Calculated properties

crystal & symmetry & case & method & result \\
\hline
PbTeWO$_6$ & P3 & - & r²SCAN & elastic stiffness c33 47.23 GPa; elastic stiffness c44 24.43 GPa; Poisson's ratio (Voigt–Reuss–Hill average) 0.257; speed of sound (longitudinal, polycrystalline) 3.444 km/s; shear sound speed (polycrystalline) 1.970 km/s; Debye temperature from elastic wave velocities 263.0 K \\
SrPbMgH6 & P3m1 & - & HSE & elastic stiffness c33 68.15 GPa; elastic stiffness c44 21.72 GPa; Poisson's ratio (Voigt–Reuss–Hill average) 0.202; speed of sound (longitudinal, polycrystalline) 3.643 km/s; shear sound speed (polycrystalline) 2.227 km/s; Debye temperature from elastic wave velocities 316.2 K \\
NbSnS3Se & P3m1 & - & rVV10 & elastic stiffness c33 43.17 GPa; elastic stiffness c44 12.23 GPa; Poisson's ratio (Voigt–Reuss–Hill average) 0.251 \\
TiCrN & P4/nmm & - & GGA-PBEsol & elastic stiffness c33 525.1 GPa; elastic stiffness c44 135.0 GPa; Poisson's ratio (Voigt–Reuss–Hill average) 0.249; speed of sound (longitudinal, polycrystalline) 8.965 km/s; shear sound speed (polycrystalline) 5.180 km/s; Debye temperature from elastic wave velocities 791.8 K \\
YIr3Si2 & P6/mmm & - & HSE & elastic stiffness c33 488.8 GPa; elastic stiffness c44 118.0 GPa; Poisson's ratio (Voigt–Reuss–Hill average) 0.250; speed of sound (longitudinal, polycrystalline) 5.741 km/s; shear sound speed (polycrystalline) 3.316 km/s; Debye temperature from elastic wave velocities 435.0 K \\
Zr$_2$SiGeO$_8$ & I-4m2 & - & GGA-PBEsol & elastic stiffness c33 447.0 GPa; elastic stiffness c44 91.31 GPa; Poisson's ratio (Voigt–Reuss–Hill average) 0.310; speed of sound (longitudinal, polycrystalline) 8.173 km/s; shear sound speed (polycrystalline) 4.285 km/s; Debye temperature from elastic wave velocities 635.1 K \\
ZnNiN & P4/mmm & - & GGA-PBEsol & elastic stiffness c33 569.6 GPa; elastic stiffness c44 29.29 GPa; Poisson's ratio (Voigt–Reuss–Hill average) 0.376; speed of sound (longitudinal, polycrystalline) 5.689 km/s; shear sound speed (polycrystalline) 2.533 km/s; Debye temperature from elastic wave velocities 384.7 K \\
PtRu$_8$ & I4/mmm & - & GGA-PBEsol & elastic stiffness c33 538.2 GPa; elastic stiffness c44 264.6 GPa; Poisson's ratio (Voigt–Reuss–Hill average) 0.241; speed of sound (longitudinal, polycrystalline) 6.710 km/s; shear sound speed (polycrystalline) 3.917 km/s; Debye temperature from elastic wave velocities 542.7 K \\
Sc6O6SeS2 & P-31m & - & GGA-PBEsol & elastic stiffness c33 242.4 GPa; elastic stiffness c44 92.62 GPa; Poisson's ratio (Voigt–Reuss–Hill average) 0.275; speed of sound (longitudinal, polycrystalline) 7.698 km/s; shear sound speed (polycrystalline) 4.286 km/s; Debye temperature from elastic wave velocities 596.1 K \\
RbPtO$_6$I & P312 & - & r²SCAN & elastic stiffness c33 55.04 GPa; elastic stiffness c44 15.02 GPa; Poisson's ratio (Voigt–Reuss–Hill average) 0.305; speed of sound (longitudinal, polycrystalline) 4.133 km/s; shear sound speed (polycrystalline) 2.189 km/s; Debye temperature from elastic wave velocities 285.6 K \\
ScNi$_3$B$_2$ & P6/mmm & - & vdW-DF2 & elastic stiffness c33 293.1 GPa; elastic stiffness c44 104.2 GPa; Poisson's ratio (Voigt–Reuss–Hill average) 0.302; speed of sound (longitudinal, polycrystalline) 7.000 km/s; shear sound speed (polycrystalline) 3.725 km/s; Debye temperature from elastic wave velocities 554.2 K \\
BaZn2As2 & P-3m1 & - & GGA-PBEsol & elastic stiffness c33 114.7 GPa; elastic stiffness c44 20.11 GPa; Poisson's ratio (Voigt–Reuss–Hill average) 0.282; speed of sound (longitudinal, polycrystalline) 4.067 km/s; shear sound speed (polycrystalline) 2.240 km/s; Debye temperature from elastic wave velocities 259.9 K \\
Y$_2$P & P4/nmm & - & GGA-PBEsol & elastic stiffness c33 194.7 GPa; elastic stiffness c44 51.63 GPa; Poisson's ratio (Voigt–Reuss–Hill average) 0.224; speed of sound (longitudinal, polycrystalline) 5.419 km/s; shear sound speed (polycrystalline) 3.233 km/s; Debye temperature from elastic wave velocities 377.6 K \\
MgPb3S4 & R-3m & - & GGA-PBEsol & elastic stiffness c33 99.49 GPa; elastic stiffness c44 46.59 GPa; Poisson's ratio (Voigt–Reuss–Hill average) 0.286; speed of sound (longitudinal, polycrystalline) 3.953 km/s; shear sound speed (polycrystalline) 2.164 km/s; Debye temperature from elastic wave velocities 250.3 K \\
V$_2$WNb$_2$ & R-3m & lattice parameters set to V$_2$WMn$_2$ values & r²SCAN & elastic stiffness c33 519.8 GPa; elastic stiffness c44 95.48 GPa; Poisson's ratio (Voigt–Reuss–Hill average) 0.427; speed of sound (longitudinal, polycrystalline) 6.469 km/s; shear sound speed (polycrystalline) 2.308 km/s; Debye temperature from elastic wave velocities 335.8 K \\
Sc$_2$CoIn$_8$ & P4/mmm & - & GGA-PBEsol & elastic stiffness c33 124.3 GPa; elastic stiffness c44 27.19 GPa; Poisson's ratio (Voigt–Reuss–Hill average) 0.308; speed of sound (longitudinal, polycrystalline) 3.924 km/s; shear sound speed (polycrystalline) 2.068 km/s; Debye temperature from elastic wave velocities 249.4 K \\